Simulation summary

Q: What does r2SCAN meta-GGA give for the (10-10) surface of SrPb3O4 (P-62c)?
A: The ionization potential is 5.6 eV.